DFT (PBEsol) gives a (11-20)-oriented surface of ordered K2Se0.5Te0.5 (space group R-3m, #166) (slab thickness = 11.1 Å) a valence band maximum below the vacuum level of 3.77 eV. DFT (r2SCAN) predicts that a (11-20)-oriented surface of YScInN3 (space group P3m1, #156) (slab thickness = 5.0 Å) has a calculated minimum direct band gap of 0.679 eV. DFT (LDA) gives a freestanding sheet of ZrTe2 (zirconium ditelluride) (space group P-3m1, #164) (layer count 1) a cleavage energy of 0.31 J/m2. DFT (PBEsol) predicts that a (10-10)-oriented surface of Al2Cu (space group P-3m1, #164) (slab thickness = 9.8 Å) has a work function Φ of 4.02 eV.